Simulation summary

r2SCAN on r2SCAN+rVV10 geometries gives a Cl atom (in BCl2; bonded to B; accepting an H bond from O; one of 2 alike) of the adsorbed product of the step O-H* + BCl3 → O-BCl2* + HCl on hydroxylated α-Al₂O₃ (0001) facet with bridge-bonded OH at a surface concentration of 15.3/nm² (coverage 0.73 per nm²) (remark: the product may have lower forms) a ground-state QTAIM charge of Cl of -0.71 e, a QTAIM charge of Cl in the presence of the core hole, including the hole's charge of 0.04 e, a ΔN_Bader of the adsorbate (core-hole state minus ground state, overestimates charge transfer) of 0.17 and a spread of the Cl 2p3/2 initial-state shifts across like atoms (highest minus lowest) of 0.08 eV.
PBEsol + Boltzmann transport with a constant mean free path predicts that Pd5AlI2 (space group I4/mmm) (r2SCAN structure) (remark: not checked against measurements; without dispersion, so weakly bound layers or chains may lie too far apart) has an orbital MR (B ⊥ I, Bλ = 100 T nm, three-axis average) of 1.5 %, an orbital MR (B ⊥ I, Bλ = 1000 T nm, three-axis average) of 55 %, an orbital Δρ∥/ρ0 averaged over three axes at Bℓ = 100 T·nm of 0.53 % and an orbital Δρ∥/ρ0 averaged over three axes at Bℓ = 1000 T·nm of 12 %.
G₀W₀@r2SCAN + r2SCAN relaxation energies predicts that a gallium dopant on a magnesium site in tetragonal magnesium difluoride (remark: the host's gap may be too narrow; not converged with the cell's size; not checked against measurements) has an ε(+/-) − Ev of 9.00 eV.
RPBE//rev-vdW-DF2 predicts that CH₂CH adsorbed on Ir(111) already carrying 3.9 C adatoms per square nanometre (1.03 nm² cell) (remark: the same calculation in rev-vdW-DF2 missed its lab check on clean surfaces; an adsorbed state may be short-lived; the search may have missed a lower arrangement of the layer) has an E_ads − E_ads(clean surface), positive if weaker of 0.42 eV.
r2SCAN-D4//ωB97X-D3(BJ) gives an intermediate of the gas-phase insertion ScCl3 + SiF2 → Sc(SiClF2)Cl2 (singlet, with both the old and the new bonds) (remark: not checked against measurements) an enthalpy minus the summed enthalpies of the isolated reactants, all at 298 K of -104.5 kJ mol⁻¹.
r2SCAN on HSE06 geometries predicts that a complex of a substitutional carbon dopant and a substitutional zinc dopant in elemental silicon (Si) (charge -1, spin 1/2, about Cs symmetry, nucleus: Zn with 1 C at 2.12 Å and 3 Si at 2.42 to 2.53 Å, part of the defect, 2.51 Å from the atom with the most spin) (remark: the isotropic part lacks core polarization) has a ⁶⁷Zn isotropic hyperfine interaction A_iso of -12.7 MHz and a Zn-67 anisotropic HFCC A_dip (A∥ = A_iso + 2A_dip) of 8.25 MHz.
LAK on r2SCAN geometries gives an O vacancy holding two H (charge +1; as two H on metals; the missing O was bonded to 2 In and 1 Zn; nearest metals Zn at 1.8 Å, In at 2.1 Å, In at 2.2 Å, In at 3.2 Å and In at 3.4 Å) in indium zinc oxide (amorphous, 1 In per 1 Zn) (remark: not checked against measurements; a learned potential made the glass; the structure isn't a minimum in HSE06; this form is never the stable one in HSE06) an rms width of the whole ESR spectrum from In, Ga and H hyperfine coupling of 14.1 mT, a second-moment width √M2 of the full In, Ga and H ESR hyperfine envelope omitting the nucleus with the largest share of M2 of 10.8 mT and a spin participation number divided by the number of atoms in the cell (N ≈ 160) of 0.093.
RPBE//rev-vdW-DF2 gives the reaction RuO(PhEt)* → Ru(PhEt)* + O* on Ru(10-11) (PhEt: ethylbenzene) (remark: this method puts whole depositions too far uphill) a ΔEr (each adsorbed species calculated separately) of -1.00 eV.